{"formula": "clean Cu(111)", "case": "inhibitor layer of pyrrole (bound by pyrrole → C4H4N* + ½ H2), surface cell area 1.48 nm²", "xc": "RPBE//r2SCAN+rVV10", "remark": "r2SCAN+rVV10 missed its lab check on layers' densities and losses; the full layer is unfavourable at 200 °C and 100 Pa", "reaction energy per newly adsorbed molecule as the surface density rises from 3.4 to 4 molecules/nm² [eV]": 1.39, "reaction energy per newly adsorbed molecule as the surface density rises from 4 to 4.7 molecules/nm² [eV]": 1.94}